ZnSn₃O₄ [#25] by rVV10 → volume 18.4 Å³ per atom
InGeGaTe₃ [#107] by r²SCAN → volume 28.2 Å³ per atom
WAl₅ [#155] by GGA-PBEsol → volume 15.2 Å³ per atom
NaPd₃B [#191] by r²SCAN → volume 14.7 Å³ per atom